First-principles data

Calculations on trigonal HfZr2C3 (space group P-3m1, #164) with r²SCAN yield a superconducting temperature at other mu star (0.10) of 0.00 K and a superconducting temperature at other mu star (0.16) of 0.00 K.